crystal  space group  system  method  computed E_g (direct) [eV]  experiment
In2GaP3  P3m1  -2.25% biaxial strain in the (0001) plane, other dimensions held  DD-RSH-CAM  1.512  -
Pb4SnTe5  R-3m  -3% biaxial strain in the (0001) plane  HSEsol  0.708  Pb0.8Sn0.2Te (alloy, Fm-3m): band gap 0.21 eV (300 K, p-type, near-surface region, from extrapolation of capacitance curve, electrolyte capacitance-voltage)